Computed values

## rhombohedral TaAl (space group R-3m), (11-20) surface, 5.8 Å thick
PET-OMat-S (machine-learned potential) results
surface formation energy: 1.75 J/m2

## ScCl3 (space group R-3), sheet, 1 layer
PBE+D3(BJ) results
cleavage energy Ecl: 0.18 J/m2

## PtPdSn8 (space group C222), (100) surface, 6.5 Å film
PET-OMat-S (machine-learned potential) results
surface formation energy: 0.39 J/m2

## trigonal ordered HgS0.5Se0.5 (space group P3m1), bismuth dopant on a sulfur site (BiS) (site 1 of 2), 1 of 8 replaced
HSE06 hybrid DFT results
remark: doubtful
net magnetic moment of the simulation cell (spin only): 1 μ_B
maximum site-projected spin moment: 0.209 μ_B

## dhcp elemental silver, (0001) surface, 16.3 Å thick
WC results
remark: doubtful: the k-mesh, or the interpolation on it, may be too coarse
density of electronic states g(E) within roughly 0.2 eV on either side of the Fermi level: 0.292 states/eV per atom

## TiGePTe2 (space group R3m), sheet, 3 layers
PBE+D3(BJ) results
cleavage energy Ecl: 0.60 J/m2

## ordered Ta0.5Nb0.5, (010)-oriented film, thickness ≈ 14 Å, indexed as {110} in the underlying cubic cell
SCAN results
density of electronic states g(E) within roughly 0.2 eV on either side of the Fermi level: 1.238 states/eV per atom

## β-AlGaO3
PBE+D3(BJ) results
remark: doubtful: it includes the strain energy of another functional's geometry
mixing energy relative to Ga2O3 and Al2O3 in the C2/m structure: 22.41 meV atom⁻¹

## orthorhombic ordered Hf0.5Ti1.5N (space group Amm2), (0 1 0) surface, 3.5 Å thick
GGA-PBE results
remark: doubtful: it includes the strain energy of another functional's geometry
surface formation energy: 2.17 J/m2

## PbGe (space group F-43m), (110) surface, 6.8 Å film
GGA-PBE results
E_vac − EF: 4.52 eV

## rhombohedral AlGaMgO4 (space group R3m)
HSEsol results
calculated band-gap energy: 4.35 eV

## cubic Ag3SbO4 (space group P-43n)
GGA-PBEsol results
density of electronic states g(E) within roughly 0.4 eV on either side of the Fermi level: 0.398 states/eV per atom

## epsilon-GaTe (space group P-6m2)
rev-vdW-DF2 results
lattice constant a: 4.109 Å
lattice parameter c: 16.77 Å
density ρ: 5.344 g cm⁻³
avg. NN distance rNN: 2.572 Å
mean interlayer spacing ⟨d⟩: 8.386 Å
experiment: GaTe (monoclinic, C2/m): density = 5.44 g/cm³

## rhombohedral ordered AlP0.6As0.4 (space group R3m), titanium dopant on an aluminum site (TiAl) (site 1 of 5), 1 of 15 replaced
r2SCAN meta-GGA results
net magnetic moment of the simulation cell (spin only): 1 μ_B
maximum site-projected spin moment: 0.815 μ_B

## rock-salt yttrium mononitride (space group Fm-3m), hafnium dopant on an yttrium site (HfY), 1 of 16 replaced
SCAN results
remark: doubtful: it includes the strain energy of another functional's geometry
substitution energy E_sub: -0.16 eV

## TiSi2C3 (space group P3m1), Ta substituting for Ti (site 1 of 2), 1 in 8
GGA-PBE results
remark: doubtful: it includes the strain energy of another functional's geometry
substitution energy E_sub: 0.85 eV

## tetragonal SbVO4 (space group I-4m2), (1 0 0) surface, 3.9 Å thick
GGA-PBEsol results
surface formation energy: -0.25 J/m2

## Hf8N5 (space group P-4m2), C substituting for N (site 3 of 4), 1 in 10
PET-MAD-S 1.6 (machine-learned potential) results
substitution energy E_sub: 1.53 eV

## monoclinic ordered Ta0.6Nb0.4C (space group Cm)
GGA-PBEsol results
calculated band-gap energy: 0.00 eV

## orthorhombic arsenic, substitutional germanium dopant (GeAs), 1 of 24 replaced
r2SCAN meta-GGA results
remark: doubtful: it includes the strain energy of another functional's geometry
substitution energy E_sub: 0.67 eV

## MoAsBr, selenium dopant on a bromine site (SeBr) in a sheet, 1 of 12 replaced
GGA-PBEsol results
substitution energy E_sub: -0.06 eV

## Cd6Mg5HgS6Te6 (space group P31m)
r2SCAN+D4 results
hole conductivity effective mass (directional harmonic mean): 0.366 m_e

## hexagonal ThAl2 (space group P6/mmm), (11-20) surface, 4.4 Å thick
r2SCAN meta-GGA results
density of electronic states g(E) within roughly 0.2 eV on either side of the Fermi level: 1.166 states/eV per atom

## trigonal PtSeTe (space group P3m1)
GGA-PBE results
density of electronic states g(E) within roughly 0.2 eV on either side of the Fermi level: 0.327 states/eV per atom
avg. Fermi velocity vF: 4.839 10⁵ m/s

## orthorhombic ordered Cd0.8Hg0.2Te (space group Imm2)
GGA-PBEsol results
compression modulus: 41 GPa

## tausonite (strontium titanium oxide), hafnium dopant on a titanium site (HfTi), 1 of 7 replaced
PET-OMat-S+D3(BJ) (machine-learned potential) results
substitution energy E_sub: -0.98 eV

## orthorhombic Zn3SeS2 (space group Imm2)
r2SCAN meta-GGA results
average distance d_avg from S to the 4 nearest atoms: 2.340 Å

## triclinic Pb4S2SeTe (space group P-1)
GGA-PBEsol results
lattice constant a: 4.297 Å
unit-cell parameter b: 7.432 Å
lattice parameter c: 7.441 Å

## In2SeS (space group R3m), sheet, 2 layers
rVV10 results
hole conductivity effective mass (directional harmonic mean): 2.533 m_e

## ZrSnSe4, neutral vacant selenium site (VSe) (next to 2 Sn and 1 Zr) in a sheet, simulation box of 36 atoms
GGA-PBE results
E_vac − EF: 5.50 eV

## monoclinic ordered InTe0.5Se0.5 (space group Cm), 2D form, 2-layer slab
r2SCAN+D3(BJ) results
avg. NN distance rNN: 2.700 Å
distance between the outermost atomic planes: 14.48 Å
mean interlayer spacing ⟨d⟩: 8.769 Å

## monoclinic Na4Ni2AlGaF14 (space group C2/m)
PET-OMat-S+D3(BJ) (machine-learned potential) results
remark: not the ground state
volume per atom: 12.3 A^3/atom